Simulation summary

At the CCSD(T)//ωB97X-D3(BJ) level, the gas-phase dissociative ionization e⁻ + IrCp(OH2) → Ir(OH2) + Cp⁺ + 2 e⁻ (remark: not checked against measurements; includes a large, rough spin-orbit shift; a ground state's spin is unsure) shows a thermochemical threshold Eth(0 K) of 11.98 eV.
At the PBE0-D3(BJ)//ωB97X-D3(BJ) level, the gas-phase dissociative electron attachment e⁻ + YCp2Br → YCp2 + Br⁻ (remark: not checked against measurements) shows a thermochemical threshold Eth(0 K) of 1.61 eV.
According to PBE0-D3(BJ)//ωB97X-D3(BJ), the gas-phase dissociative ionization e⁻ + W(CO)4(py) → W(CO)3(py) + CO⁺ + 2 e⁻ (py: pyridine) (remark: not checked against measurements) has a thermochemical threshold Eth(0 K) of 15.93 eV.
At the CCSD(T)//ωB97X-D3(BJ) level, the gas-phase dissociative ionization e⁻ + Co(allyl)(CO)2 → Co(allyl)(CO)⁺ + CO + 2 e⁻ (remark: not checked against measurements; some of this molecule's thresholds have a large triples correction) shows a thermochemical threshold Eth(0 K) of 9.02 eV.
According to r2SCAN-D4//ωB97X-D3(BJ), the gas-phase dissociative electron attachment e⁻ + Mo(vtms)(CO)5 → Mo(vtms)(CO)4⁻ + CO (vtms: vinyltrimethylsilane) (remark: not checked against measurements) has a thermochemical threshold Eth(0 K) of -0.34 eV.
According to PBE0-D3(BJ)//ωB97X-D3(BJ), the gas-phase dissociative ionization e⁻ + Mo(vtms)(CO)5 → Mo(vtms)(CO)4⁺ + CO + 2 e⁻ (vtms: vinyltrimethylsilane) (remark: not checked against measurements; a structure keeps a stray imaginary mode) has a thermochemical threshold Eth(0 K) of 8.70 eV.
According to r2SCAN-D4//ωB97X-D3(BJ), the Cl⁻/NbCl5(thf) DEA channel (gas phase, NbCl4(thf) as the neutral fragment) (thf: tetrahydrofuran) (remark: not checked against measurements) has a thermochemical threshold Eth(0 K) of -0.44 eV.
At the PBE0-D3(BJ)//ωB97X-D3(BJ) level, the gas-phase dissociative ionization e⁻ + SbH(iPr)2 → SbH(iPr)⁺ (rearranged) + iPr + 2 e⁻ (remark: not checked against measurements) shows a thermochemical threshold Eth(0 K) of 9.66 eV.
At the ωB97M-V//ωB97X-D3(BJ) level, the gas-phase dissociative electron attachment e⁻ + V(SMe)4 → V(SMe)3 + SMe⁻ (remark: not checked against measurements; far from the other functionals) shows a thermochemical threshold Eth(0 K) of 0.53 eV.
At the B2GP-PLYP-D3(BJ)//ωB97X-D3(BJ) level, the gas-phase dissociative electron attachment e⁻ + SeMe(NEt2) → Se(NEt2) + CH3⁻ (remark: not checked against measurements) shows a thermochemical threshold Eth(0 K) of 2.14 eV.
At the ωB97M-V//ωB97X-D3(BJ) level, the gas-phase dissociative electron attachment e⁻ + RhCp(CO)(thf) → RhCp(CO)⁻ + THF (thf: tetrahydrofuran) (remark: not checked against measurements) shows a thermochemical threshold Eth(0 K) of -0.46 eV.
At the ωB97M-V//ωB97X-D3(BJ) level, the gas-phase dissociative electron attachment e⁻ + CoCp(CO)(thf) → Co(CO)(thf)⁻ (as loosely held pieces) + Cp (thf: tetrahydrofuran) (remark: not checked against measurements; a ground state's spin is unsure; spin-contaminated) shows a thermochemical threshold Eth(0 K) of 3.43 eV.